Simulation summary

With PBE+D3, we obtain for a (001)-oriented film of CsI (thickness of about 12 Å, with substitution of the outermost Cs by K) an ionization potential of 5.65 eV.

With GGA-PBE, we obtain for a neutral carbon vacancy in 2H-SiC (P6₃mc) (36-atom supercell, C-rich conditions) (remark: doubtful: it includes the strain energy of another functional's geometry) a defect formation enthalpy ΔHf of 4.72 eV.